{"compound": "DyMoO4Cl", "space_group": "C2/m", "method": "r²SCAN", "average Bader volume per Dy atom [Å³]": 13.4, "average Bader volume per Mo atom [Å³]": 11.0, "average Bader volume per O atom [Å³]": 15.9, "average Bader volume per Cl atom [Å³]": 30.6}
{"compound": "orthorhombic Y2Zn2Si3", "space_group": "Cmcm", "method": "r²SCAN", "average Bader volume per Y atom [Å³]": 15.6, "average Bader volume per Zn atom [Å³]": 15.8, "average Bader volume per Si atom [Å³]": 21.6}
{"compound": "monoclinic K2YNpTe4", "space_group": "P2/m", "method": "r2SCAN+rVV10", "average Bader volume per K atom [Å³]": 22.3, "average Bader volume per Y atom [Å³]": 16.8, "average Bader volume per Np atom [Å³]": 23.9, "average Bader volume per Te atom [Å³]": 50.5}
{"compound": "orthorhombic BaAu6Bi2", "space_group": "Immm", "method": "r2SCAN+rVV10", "average Bader volume per Ba atom [Å³]": 25.3, "average Bader volume per Au atom [Å³]": 24.5, "average Bader volume per Bi atom [Å³]": 24.2}
{"compound": "ZrPdPtAl", "space_group": "F-43m", "method": "r²SCAN", "average Bader volume per Zr atom [Å³]": 12.4, "average Bader volume per Pd atom [Å³]": 19.9, "average Bader volume per Pt atom [Å³]": 25.2, "average Bader volume per Al atom [Å³]": 8.9}
{"compound": "orthorhombic TbIrGe", "space_group": "Pnma", "method": "r²SCAN", "average Bader volume per Tb atom [Å³]": 16.0, "average Bader volume per Ir atom [Å³]": 23.4, "average Bader volume per Ge atom [Å³]": 16.8}
{"compound": "cubic Ba8BiP4", "space_group": "F-43m", "method": "r2SCAN+rVV10", "average Bader volume per Ba atom [Å³]": 39.2, "average Bader volume per Bi atom [Å³]": 94.8, "average Bader volume per P atom [Å³]": 48.5}
{"compound": "cubic CaTiO3", "space_group": "Pm-3m", "method": "r²SCAN", "average Bader volume per Ca atom [Å³]": 12.2, "average Bader volume per Ti atom [Å³]": 6.4, "average Bader volume per O atom [Å³]": 12.8}
{"compound": "orthorhombic TmSc2Cu", "space_group": "Pnma", "method": "r²SCAN", "average Bader volume per Tm atom [Å³]": 21.7, "average Bader volume per Sc atom [Å³]": 16.4, "average Bader volume per Cu atom [Å³]": 32.0}
{"compound": "tetragonal AgGa2", "space_group": "I4/mcm", "method": "r²SCAN", "average Bader volume per Ag atom [Å³]": 18.7, "average Bader volume per Ga atom [Å³]": 17.7}
{"compound": "AlCr3O6", "space_group": "P-3m1", "method": "r2SCAN+U", "average Bader volume per Al atom [Å³]": 3.8, "average Bader volume per Cr atom [Å³]": 7.6, "average Bader volume per O atom [Å³]": 12.8}
{"compound": "tetragonal LaIrPtSn2", "space_group": "P4/nmm", "method": "r²SCAN", "average Bader volume per La atom [Å³]": 22.6, "average Bader volume per Ir atom [Å³]": 26.5, "average Bader volume per Pt atom [Å³]": 24.4, "average Bader volume per Sn atom [Å³]": 19.4}
{"compound": "InSnO2", "space_group": "R-3m", "method": "r²SCAN", "average Bader volume per In atom [Å³]": 11.8, "average Bader volume per Sn atom [Å³]": 24.0, "average Bader volume per O atom [Å³]": 13.7}
{"compound": "tetragonal BaMgTl", "space_group": "P4/nmm", "method": "r²SCAN", "average Bader volume per Ba atom [Å³]": 34.1, "average Bader volume per Mg atom [Å³]": 11.3, "average Bader volume per Tl atom [Å³]": 57.2}
{"compound": "K2Li2CeSe4", "space_group": "C2/m", "method": "r2SCAN+rVV10", "average Bader volume per K atom [Å³]": 22.2, "average Bader volume per Li atom [Å³]": 3.6, "average Bader volume per Ce atom [Å³]": 19.5, "average Bader volume per Se atom [Å³]": 40.7}
{"compound": "hexagonal Sc2RhAl3", "space_group": "P63/mmc", "method": "r²SCAN", "average Bader volume per Sc atom [Å³]": 12.1, "average Bader volume per Rh atom [Å³]": 33.1, "average Bader volume per Al atom [Å³]": 15.2}
{"compound": "hexagonal TaPtCu", "space_group": "P-6m2", "method": "r²SCAN", "average Bader volume per Ta atom [Å³]": 13.4, "average Bader volume per Pt atom [Å³]": 18.8, "average Bader volume per Cu atom [Å³]": 12.1}
{"compound": "Ag14Sn2Se9", "space_group": "P-1", "method": "r²SCAN", "average Bader volume per Ag atom [Å³]": 20.3, "average Bader volume per Sn atom [Å³]": 25.7, "average Bader volume per Se atom [Å³]": 27.7}
{"compound": "CaHfSi2O7", "space_group": "C2", "method": "r²SCAN", "average Bader volume per Ca atom [Å³]": 12.1, "average Bader volume per Hf atom [Å³]": 10.2, "average Bader volume per Si atom [Å³]": 2.8, "average Bader volume per O atom [Å³]": 15.4}
{"compound": "LiGeN", "space_group": "P63mc", "method": "r2SCAN+rVV10", "average Bader volume per Li atom [Å³]": 3.4, "average Bader volume per Ge atom [Å³]": 17.6, "average Bader volume per N atom [Å³]": 14.8}
{"compound": "orthorhombic KFeUSe3", "space_group": "Cmcm", "method": "r2SCAN+rVV10", "average Bader volume per K atom [Å³]": 21.0, "average Bader volume per Fe atom [Å³]": 14.2, "average Bader volume per U atom [Å³]": 20.7, "average Bader volume per Se atom [Å³]": 34.0}
{"compound": "rhombohedral Ni3PtGa3Al", "space_group": "R3", "method": "r²SCAN", "average Bader volume per Ni atom [Å³]": 13.6, "average Bader volume per Pt atom [Å³]": 20.3, "average Bader volume per Ga atom [Å³]": 11.9, "average Bader volume per Al atom [Å³]": 6.3}
{"compound": "TiNbMnFe", "space_group": "P4mm", "method": "r²SCAN", "average Bader volume per Ti atom [Å³]": 9.9, "average Bader volume per Nb atom [Å³]": 14.1, "average Bader volume per Mn atom [Å³]": 15.1, "average Bader volume per Fe atom [Å³]": 15.5}
{"compound": "ludwigite Ni5SnO4(BO3)2", "method": "r2SCAN+U", "average Bader volume per Ni atom [Å³]": 8.8, "average Bader volume per Sn atom [Å³]": 9.7, "average Bader volume per B atom [Å³]": 1.6, "average Bader volume per O atom [Å³]": 11.8}